First-principles data

Q: What does PBE+D3(BJ) give for substitutional carbon on the nitrogen site (site 1 of 2) in β-silicon nitride (1 in 16)?
A: The net spin moment of the cell is 1 μB and the largest spin moment on one atom is 0.833 μB.

Q: What does PBE give for a neutral vacant gallium site in GaNbC2 in P63mc (32-atom cell)?
A: The net spin moment of the cell is 1.062 μB and the largest spin moment on one atom is 0.118 μB.

Task: estimate the r²SCAN result for substitutional zinc on the manganese site in sodium manganese dioxide (NaMnO2) in P2/c (1 in 8).
Answer: net spin moment of the cell 3 μB and largest spin moment on one atom 3.226 μB

Q: What does PBEsol give for Zn substituting for Cu in wurtzite CuI in P63mc (1 in 18) (remark: doubtful)?
A: The net spin moment of the cell is 0.498 μB and the largest spin moment on one atom is 0.143 μB.

Task: estimate the HSE06 result for a neutral gallium-on-arsenic antisite defect in Ga4SbAs3 in P-43m (32-atom cell).
Answer: net spin moment of the cell 0.000 μB and largest spin moment on one atom 0.000 μB

Task: estimate the PBE result for substitutional carbon on the nitrogen site in GaAlN2 in R-3m (7.14% C).
Answer: net spin moment of the cell 0.938 μB and largest spin moment on one atom 0.139 μB

Q: What does PBEsol give for substitutional vanadium on the tin site in normal spinel magnesium orthostannate (1 in 4) (remark: doubtful: the moment doesn't fit the electron count, so bands are partly filled on this k-mesh)?
A: The net spin moment of the cell is 0.707 μB and the largest spin moment on one atom is 0.650 μB.

Q: What does PBEsol give for a neutral vacant carbon site (site 2 of 2) in 4H-germanium carbide (under -2% of biaxial strain in the (0001) plane, 32-atom cell) (remark: doubtful)?
A: The net spin moment of the cell is 0.438 μB and the largest spin moment on one atom is 0.064 μB.

Q: What does WC give for F substituting for O in HfO2 in P42/nmc (25% F) (remark: doubtful)?
A: The net spin moment of the cell is 0.000 μB and the largest spin moment on one atom is 0.000 μB.

Task: estimate the PBE result for a neutral Y vacancy (site 3 of 3) in Y3LuO6 in R3 (30-atom cell).
Answer: net spin moment of the cell 3 μB and largest spin moment on one atom 0.487 μB

Q: What does LDA give for substitutional cadmium on the indium site in MgIn2TiN4 in P-6m2 (1 in 8) (remark: doubtful)?
A: The net spin moment of the cell is 0.000 μB and the largest spin moment on one atom is 0.000 μB.

Task: estimate the PBEsol result for substitutional mercury on the scandium site in ScAl2N3 in P63mc (1 in 6).
Answer: net spin moment of the cell 1 μB and largest spin moment on one atom 0.175 μB

Q: What does PBEsol give for a neutral Te vacancy (site 3 of 5) in a sheet of Bi2Sb2SeTe5 (20-atom cell) (remark: doubtful)?
A: The net spin moment of the cell is 0.212 μB and the largest spin moment on one atom is 0.026 μB.

Task: estimate the PBEsol+U result for Bi substituting for S (site 4 of 5) in 15R-ZnS in R3m (1 in 20) (remark: doubtful: the moment doesn't fit the electron count, so bands are partly filled on this k-mesh).
Answer: net spin moment of the cell 0.559 μB and largest spin moment on one atom 0.236 μB

Task: estimate the rSCAN result for a neutral vacant zinc site in Zn2SSe in C222 (under +0.75% of biaxial strain in the (110) plane ({100} on the underlying cubic axes), 32-atom cell) (remark: doubtful: the moment doesn't fit the electron count, so bands are partly filled on this k-mesh).
Answer: net spin moment of the cell 0.889 μB and largest spin moment on one atom 0.141 μB

Task: estimate the PBE result for substitutional gallium on the platinum site in vacancy-ordered double perovskite cesium hexaiodoplatinate (1 in 4) (remark: doubtful).
Answer: net spin moment of the cell 0.359 μB and largest spin moment on one atom 0.033 μB